Simulation summary

hybrid DFT (HSE06) predicts that Ta₄HfNb₃C₄ in P1, No. 1 has an electronic density of states near the Fermi level (within about 0.4 eV) of 0.272 states/eV per atom and a mixing enthalpy with respect to C2/m TaNbC and C2/m TaHfC of -1.050 meV/atom.

DFT (PBEsol) gives η-Hf3N2 in R-3m (at 4.5 GPa) (remark: without LO-TO splitting) a highest phonon wavenumber at q = 0 (without LO–TO splitting) of 523 1/cm.

rev-vdW-DF2 gives ordered NbW₀.₅Mo₀.₅C₂ in Cm, No. 8 a mean atomic volume of 11 Å³/atom.

DFT (r2SCAN) gives CsRbAu2Br2F4 in Cm (remark: doubtful: it relaxed to a cell whose proportions differ from the given one's by over 8%) a bulk modulus K of 11 GPa.